Ge2Sb2Te5 [Cm, no. 8]
functional: PET-OMAD-S (machine-learned potential)
volume: 30 Å³ per atom

C [Fd-3m, no. 227], (1 1 1) facet, H-terminated 16.5 Å slab
functional: PBE+D3(BJ)
remark: doubtful: it includes the strain energy of another functional's geometry
surface energy relative to the bulk and H2 molecules: -0.697 J/m²

MnSeO3 [Pnma, no. 62], (1 0 0) facet, 12.0 Å thin film
functional: DFT-LDA
remark: not the ground state
net moment: 1.0 μB per atom

magnesium oxide (MgO) [Fm-3m, no. 225]
functional: DFT (PBEsol)
static permittivity: 10
expt.: static permittivity 9.8 (periclase)

Ni-Ag compound NiAg [P4/mmm, no. 123]
functional: EAM (force field)
volume: 15 Å³ per atom

HfN [P63/mmc], (10-10) surface, 5.5 Å film
functional: r2SCAN meta-GGA
remark: doubtful: it includes the strain energy of another functional's geometry
surface energy: 2.1 J/m²

ordered MoS1.5Se0.5 [P3m1, no. 156], neutral point defect v_Mo (next to 3 S and 3 Se), 24 atoms/cell
functional: PBE+D3(BJ)
remark: doubtful: the moment doesn't fit the electron count, so bands are partly filled on this k-mesh
net spin moment of the cell: 1.124 μB
largest spin moment on one atom: 0.136 μB

InPb4Te5 [I4/mmm], (100) surface, 4.5 Å film
functional: AM05
remark: doubtful
density of states within about 0.2 eV of the Fermi level: 0.130 states/eV per atom

TiSn2NbS8 [P3m1], As substituting for S (site 2 of 8), 4.17% As
functional: r2SCAN+rVV10
density of states within about 0.4 eV of the Fermi level: 0.257 states/eV per atom

CdZn3O4 [P3m1], neutral Zn-on-Cd antisite, 32-atom cell
functional: DFT (PBEsol)
mean outward shift of the defect site's first shell of neighbours: -0.169 Å
largest shift of a host atom: 0.232 Å

ordered Zr0.25Ti0.75N [P4/mmm, no. 123], (1 1 0) facet, 6.5 Å thin film
functional: DFT (PBEsol)
density of states within about 0.2 eV of the Fermi level: 0.371 states/eV per atom

bismuth selenide (Bi2Se3), point defect Sb_Se (3-fold site) in a sheet, 8.33% Sb doping
functional: HSE06 hybrid DFT
remark: doubtful
work function: 5.8 eV

SnGeSi4 [P21, no. 4], neutral point defect v_Si (next to 2 Ge and 2 Sn), 24 atoms/cell
functional: r2SCAN meta-GGA
calculated gap between filled and empty levels: 0.000 eV

In2AsSb [P3m1], (11-20) surface, 6.7 Å film
functional: DFT (PBEsol)
surface energy: 0.4 J/m²

lanthanum lutetium oxide (LaLuO3) [P21/m, no. 11], (0 1 0) facet, 3.8 Å thin film
functional: DFT (PBE)
mean distance to the nearest neighbour: 2.145 Å
distance between the film's outermost nuclei: 2.529 Å
shortest distance between two atoms: 2.061 Å

BiSbAs2O8 [Pm, no. 6]
functional: DFT (PBEsol)
remark: doubtful
mean distance from As to its 4 nearest neighbours: 1.702 Å

Ag [C2/m, no. 12], (1 0 0) facet, 5.9 Å thin film
functional: SCC-DFTB (tight binding)
surface energy: 1.2 J/m²
expt.: Ag (Fm-3m): mean surface energy 1.1 J/m²

Ge2Si [Pmn21, no. 31], (1 0 0) facet, H-terminated 7.8 Å slab
functional: SCAN
remark: doubtful: it includes the strain energy of another functional's geometry
surface energy relative to the bulk and H2 molecules: 0.283 J/m²

CdMg4SeTe4 [R-3m], Sb substituting for Mg (next to 6 Te), 6.25% Sb
functional: DFT (PBEsol)
density of states within about 0.4 eV of the Fermi level: 0.094 states/eV per atom

rutile RhO2, point defect F_O, 12.5% F doping
functional: r2SCAN meta-GGA
remark: doubtful: the average over energy may be far from the value at the Fermi level itself, and can even change the other way
density of states within about 0.4 eV of the Fermi level: 0.517 states/eV per atom

FeB-type HfSi [Pnma], Nb substituting for Hf, 1 in 16
functional: r2SCAN meta-GGA
substitution energy: 0.5 eV

magnesium iron oxide (MgFe2O3), thin film exposing the (001) face, around 13 Å in thickness
functional: PBE+D2
net moment: 1.3 μB per atom

beta-Zn2V2O7 [C2/m], (110) surface, 15.1 Å film
functional: r2SCAN meta-GGA
calculated band gap: 2.5 eV

ordered Mg0.75Zn0.25O [C2/m, no. 12], point defect Au_Zn, substituted fraction x = 1/4
functional: HSE06@PBE
calculated gap between filled and empty levels: 1.957 eV
net spin moment of the cell: 1 μB
largest spin moment on one atom: 0.489 μB